{"compound": "InGaZnO₄ (amorphous)", "system": "O atom (neighbours Ga at 1.95 Å (which has 4 O), Zn at 2.11 Å (4 O), Zn at 2.17 Å (5 O), In at 2.20 Å (5 O); 2.24 Å from the defect) at an O vacancy (charge +2; the missing O was bonded to 1 In, 1 Ga and 2 Zn; nearest metals Zn at 1.9 Å, Ga at 2.4 Å, Zn at 2.5 Å, In at 2.6 Å and Ga at 3.4 Å)", "method": "r²SCAN ΔSCF", "remark": "not checked against measurements; a learned potential made the glass; includes a lasting rearrangement of the glass; without the cell's charged background, about 0.2 eV higher per unit of positive charge", "core-level O 1s binding-energy shift (relative to its element's mean in the defect-free film) [eV]": 0.64}
{"compound": "silanol-terminated SiO₂ (α-cristobalite, (101) face) with 4.9 single ≡Si–OH sites per nm²", "system": "O atom (in C4H10AlO4; bonded to C and O; accepting an H bond from O) of the adsorbed product of the step O-AlMe(OiPr)* + O3 → O-Al(OiPr)(OOOMe)* (earlier: AlMe2(OiPr) monomer binds at O-H and loses Me as CH4), coverage 0.61 per nm²", "method": "r²SCAN ΔSCF on r²SCAN+rVV10 geometries", "remark": "not checked against measurements; the product may have lower forms; less sure, as electrons probably drifted into a level that the hole pulls down", "core-level O 1s binding-energy shift (relative to O bonded to O in gaseous O3) [eV]": -2.11, "final-state (screening) part of the O 1s shift (relative to O bonded to O in gaseous O3) [eV]": -1.87}
{"compound": "p(2×1)-O/Mo(110) (0.5 ML, threefold hollow)", "system": "O atom (in CH3O; bonded to C, and to 3 Mo of the surface) of reacted SiMe3(OMe) (split into C3H9Si (on O) and CH3O (on Mo)), coverage 0.89 per nm²", "method": "PBEsol ΔSCF on r²SCAN+rVV10 geometries", "remark": "not checked against measurements; other products may be lower", "core-level O 1s binding-energy shift (relative to O bonded to C and Si in gaseous SiMe3(OMe), after adding the adsorbate-free surface's work function) [eV]": -0.22}